First-principles data

crystal, space group, case, theory, remark, result, lab value
Hf2CoNi6, C2/m, "(001) surface, 17.8 Å film", optPBE-vdW, doubtful: it includes the strain energy of another functional's geometry, surface energy 2.28 J/m2, -
Fe5Pt4Pd(101), P4/mmm, 10.6 Å thick film, HSE03, doubtful: it includes the strain energy of another functional's geometry, surface energy 1.91 J/m2, -
VCd3Ga3, R-3m, -, GAM, -, formation energy 0.05 eV/atom, -
HfIrSn(110), F-43m, 6.7 Å thick film, mBEEF, -, work function 4.29 eV, -
GeAs2Te4, R-3m, "Te-site Br (6-fold site), on 1 of 16 sublattice sites", MACE-MPA-0 (machine-learned potential), doubtful: it includes the strain energy of another functional's geometry, substitution energy -0.29 eV, -
In2MnZr2S6, C2/m, -, GGA-PBEsol, not the ground state, elastic Debye temperature 280.8 K, -
Mg2Ag5Cu, Pbam, -, AM05, -, density of states within about 0.4 eV of the Fermi level 0.284 states/eV per atom, -
Pt2PdB(100), Cmcm, 5.1 Å thick film, GGA-PBEsol, -, surface energy 1.89 J/m2, -
CoNi5(101), P4/mmm, 11.9 Å thick film, HSE06 hybrid DFT, -, calculated band gap 0.00 eV, -
orthorhombic perovskite lanthanum scandate, -, "Sc-site Cd, on 1 of 8 sublattice sites", r2SCAN meta-GGA, -, substitution energy 8.54 eV, -
V5Al2C3, R-3m, "neutral native C interstitial, 40 atoms per supercell", r2SCAN meta-GGA, -, largest shift of a host atom 0.202 Å, -
Mg3ZrAu2, Pmc21, "neutral vacancy on the Mg sublattice (next to 5 Au and 8 Mg), 24 atoms per supercell", HSE06 hybrid DFT, -, density of states within about 0.4 eV of the Fermi level 0.426 states/eV per atom, -
In3Ga2P4Sb(010), Cm, 4.1 Å thick film, TM, doubtful: it includes the strain energy of another functional's geometry, surface energy 0.57 J/m2, -
FeZn2(110), Cmcm, 10.2 Å thick film, r2SCAN meta-GGA, -, surface energy 1.53 J/m2, -
ZnBi2O6, P-31m, -, r²SCAN+D3(BJ), -, calculated smallest direct gap 0.236 eV, "ZnBi2O6 (P42/mnm): band gap 1.8 eV (approximate, n-type conductor)"
Li2NiO2, P-3m1, "(0001) surface, 4.9 Å film", HSE12s, -, electron affinity 0.92 eV, -